{"compound": "MoTiSe4", "system": "two-dimensional structure, fixed HfTiSe4 cell", "method": "DFT (PBEsol)", "work function [eV]": 5.28}